Formula; Symmetry; System; Theory; Wavenumber of the lowest-lying optical phonon at the Brillouin zone centre (negative if imaginary) [1/cm]
rhombohedral GeSi3; No. 160; -2% biaxial strain in the (0001) plane; DFT-LDA; 93.72
hexagonal ReSTe; No. 186; -; PBE+D3(BJ); 23.86
hexagonal LaPtSb; No. 187; -; r2SCAN meta-GGA; -38.64
tetragonal Ca2LaNbO6; No. 123; -; MACE-MPA-0 (machine-learned potential); -272.4
tetragonal K2CaNI; No. 123; -; PET-MAD-S 1.6 (machine-learned potential); -63.94
trigonal InGa3Se2S2; No. 156; at 6 GPa; PBE+D3(BJ); 35.77
cubic Li2O; No. 225; -; r2SCAN meta-GGA; 462.9
trigonal Au2SrSnO4; No. 164; -; MACE-MPA-0 (machine-learned potential); 33.74